Computed values

At the PBEsol level, Cd substituting for Ir (CdIr) in L12 TiIr₃ (1 in 24) shows a DOS near EF (about ±0.4 eV) of 0.690 states/eV per atom.
At the r²SCAN+rVV10 level, In substituting for Mg (InMg) in MgZr₆Al (space group P4/mmm) (1 in 4) shows a DOS near EF (about ±0.4 eV) of 0.845 states/eV per atom.
According to HSE06, Sb substituting for Ta (Sb_Ta) in C15 TaV₂ (space group Fd-3m) (1 in 8) has a DOS near EF (about ±0.4 eV) of 0.842 states/eV per atom.
At the rMS-RPBEl level, Al substituting for Si (AlSi) in YSi₂ (space group P6/mmm) (1 in 24) shows a DOS near EF (about ±0.4 eV) of 0.503 states/eV per atom.
According to HSE06, a neutral Co-on-Si antisite defect (CoSi) (site 1 of 5) in CoNi₄Si₁₀ (space group C2/m) (45-atom cell) has a DOS near EF (about ±0.4 eV) of 0.182 states/eV per atom.
At the mBEEF level, Te substituting for Sn (TeSn) in alpha-SnO (space group P4/nmm) (1 in 16) shows a DOS near EF (about ±0.4 eV) of 0.055 states/eV per atom.
At the r²SCAN+D3(BJ)+SOC level, ordered Ba₀.₅Ca₀.₅Au (space group P4/mmm) shows a DOS near EF (about ±0.4 eV) of 0.643 states/eV per atom.
At the PBEsol level, HfGe (space group Fm-3m) shows a DOS near EF (about ±0.4 eV) of 0.278 states/eV per atom.
At the r²SCAN+D3(BJ)-ATM level, Sn substituting for Al (SnAl) in SrAlSi₂ (space group P-3m1) (5.56% Sn) shows a DOS near EF (about ±0.4 eV) of 0.172 states/eV per atom.
According to r²SCAN, Ga substituting for B in VW2B2 (space group P4/mbm) (1 in 12) has a DOS near EF (about ±0.4 eV) of 0.426 states/eV per atom.
According to MS-B86bl, Mg substituting for Ag (MgAg) in AgCu₄Bi (space group F-43m) (1 in 4) (remark: doubtful) has a DOS near EF (about ±0.4 eV) of 0.256 states/eV per atom.
At the r²SCAN+SOC level, Pt substituting for Pd (12-fold site) in SrPd6Si4 (space group P-6m2) (1 in 18) shows a DOS near EF (about ±0.4 eV) of 0.355 states/eV per atom.